Computed values

corundum (aluminum oxide), Hf_{Al} defect / HSE / minimum Hf–O interatomic distance in charge state -3 1.99 Å / magnitude of the Hf displacement from its lattice site for defect charge -3 0.30 Å
rupture of the silicon–oxygen bond of the low-k organosilicate model compound Si(CH3)2F-OSiH3 by the F⁻ anion in an aqueous medium, 3 further explicit waters, etchant at 1 mol/L, associative path / ωB97M-V/SMD//B3LYP-D4 (remark: this method missed its lab check) / Gibbs free energy of the reactant complex relative to the separated reactants at 25 °C 40.3 kJ mol⁻¹ / Gibbs free energy change at 25 °C from the separated reactants to transition state 1 (Si-F bond-forming step) 47.7 kJ mol⁻¹ / ΔG(INT) vs. separated reactants (adduct, 25 °C) 35.3 kJ mol⁻¹ / ΔG of TS2 vs. separated reactants (Si–O cleavage, 25 °C) 72.0 kJ mol⁻¹ / Gibbs free energy of the product complex relative to the separated reactants at 25 °C 47.2 kJ mol⁻¹